DFT results

ωB97M-V//ωB97X-D3(BJ) run on gaseous GaCp2, name: bis(cyclopentadienyl)gallium (remark: not checked against measurements) finished: adiabatic ionization potential = 5.69 eV
PBE0-D3(BJ)//ωB97X-D3(BJ) run on gaseous WCl5(NEt2), name: pentachloro(diethylamido)tungsten (remark: not checked against measurements; the ion is at best metastable) finished: adiabatic ionization potential = 8.46 eV
ωB97M-V//ωB97X-D3(BJ) run on gaseous TiCl2(hfac), name: dichloro(hexafluoroacetylacetonato)titanium (remark: not checked against measurements) finished: adiabatic ionization potential = 8.00 eV
ωB97M-V//ωB97X-D3(BJ) run on gaseous Ag(dmae), name: (2-dimethylaminoethoxo)silver (remark: not checked against measurements; the ion is at best metastable) finished: adiabatic ionization potential = 7.15 eV